clean (0001) facet of Ru, reaction RuCp2 → C10H9Ru* + H* (by C-H scission; RuCp2 = bis(cyclopentadienyl)ruthenium), 1.01 nm² cell, gas at 10 Pa by transition-state theory on optB88-vdW//r²SCAN+rVV10 (remark: r2SCAN+rVV10 missed its lab check on sticking probabilities; a higher saddle may lie on the way; assumes that the H is carried off; crowded by its periodic images; the adsorbed molecule has a nearly broken bond) => log10 of the site-normalized net reaction rate in s⁻¹ at 150 °C, with competing channels neglected 4.2, log10 of the site-normalized net reaction rate in s⁻¹ at 250 °C, with competing channels neglected 4.2, log10 of the site-normalized net reaction rate in s⁻¹ at 350 °C, with competing channels neglected 4.1, log10 of the site-normalized net reaction rate in s⁻¹ at 450 °C, with competing channels neglected 4.1
Al-doped Σ3 (112)[1-10] symmetric tilt grain boundary of fcc Rh, substituting for Rh, 2.83 solute atoms per nm² by PBEsol + Landauer transport (remark: the same calculation in r2SCAN missed its lab check on pure metals' clean boundaries; may not be converged) => excess specific resistance relative to the clean boundary 0.115 fΩ m², ASR (area-specific resistance) 0.501 fΩ m², mean electron reflection probability 53.5 %, specific Landauer conductance (per unit area) 1.069 ×10¹⁵ S/m²
gas-phase reaction PbF3 → PbF2 + F by ωB97M(2)//PBE0-D3(BJ) => BDE at 298 K 136.3 kJ/mol
isolated Cr⁰–Tc⁰ atom pair, lowest electronic state found, relative to the separate atoms by scalar-relativistic MP2 (remark: not checked against measurements) => pair interaction energy at an interatomic distance of 0.7 Å 524.7 eV, pair interaction energy at an interatomic distance of 0.8 Å 288.6 eV, pair interaction energy at an interatomic distance of 0.9 Å 162.5 eV, pair interaction energy at an interatomic distance of 1 Å 91.99 eV, pair interaction energy at an interatomic distance of 1.1 Å 50.36 eV
the reaction RhCl(PF3)2* + SiH3* → Rh(PF3)2* + SiH3Cl* on Si-terminated MnP-type RhSi(011) (axes b < a < c) by RPBE//rev-vdW-DF2 (remark: this method puts whole depositions too far uphill) => energy of reaction with all species adsorbed separately 0.67 eV
Zn in place of one Ir atom 3.5 Å below the Si-terminated IrSi(011) surface, axes b < a < c by rev-vdW-DF2 (remark: this method missed its lab check on pure metals; a whole plane shifted sideways, so it may depend on the slab's size) => E_f(Zn_Ir) with respect to solid Zn and Ir 0.87 eV
breakup of the free negative ion Si(GeH3)Cl3⁻ into Si(GeH3)Cl2 and Cl⁻ fragments by ωB97M-V//ωB97X-D3(BJ) (remark: not checked against measurements) => fragmentation energy at 0 K 1.67 eV
non-crystalline Si3N4 with 4.3 surface NH2 and 4.3 surface NH per square nanometer, reaction N-H* + HfCl4 → N-HfCl3* + HCl at a full inhibitor layer of acetic acid (bound by AcOH + NH2* → C2H3O2* + NH3; 4.3 per nm²), less one molecule per cell,, 1.16 nm² cell by rev-vdW-DF2//r²SCAN+rVV10 (remark: not checked against measurements; its edge-sharing tetrahedra may be unusually reactive; one patch of a glass that a learned potential made; the slab has a lower form) => transition-state energy relative to the separated reactants -0.26 eV, activation energy Ea referenced to the adsorbed state 1.51 eV, ΔETS, inhibited minus uninhibited surface, each at its best site 0.81 eV, ΔE, separated reactants → adsorbed products -0.43 eV, reaction energy including product desorption, relative to the separated reactants -0.40 eV